Simulation summary

amorphous In-Ga-O with In:Ga = 1:5, Ga atom (neighbours O at 1.93, 1.94, 1.98 and 1.99 Å; H at 1.58 Å; nearest metal Ga at 2.85 Å; 1.58 Å from the defect) at interstitial H (charge -1; as H on metal; nearest metals Ga at 1.6 Å, Ga at 2.1 Å, In at 2.9 Å, Ga at 3.0 Å and Ga at 3.0 Å) by r²SCAN (remark: not checked against measurements; a learned potential made the glass; usually not the lowest form at this charge; without the cell's charged background, about 0.2 eV higher per unit of positive charge; with the core hole its sign may differ) → initial-state Ga 1s binding-energy shift (relative to its element's mean in the defect-free film) -0.41 eV, initial-state Ga 1s binding-energy shift (relative to the same atom without the defect) -0.21 eV
non-crystalline In–Ga–Zn oxide with [In]:[Ga]:[Zn] = 1:4:1, Ga atom (bonded to 5 O; 2.55 Å from the defect) at interstitial H (charge +1; as a hydroxyl; nearest metals Zn at 2.5 Å, Ga at 2.5 Å, Ga at 2.6 Å, Zn at 2.6 Å and Ga at 2.7 Å) by r²SCAN (remark: not checked against measurements; a learned potential made the glass; without the cell's charged background, about 0.2 eV higher per unit of positive charge; with the core hole its sign may differ) → initial-state Ga 1s binding-energy shift (relative to its element's mean in the defect-free film) -0.16 eV, initial-state Ga 1s binding-energy shift (relative to the same atom without the defect) 0.24 eV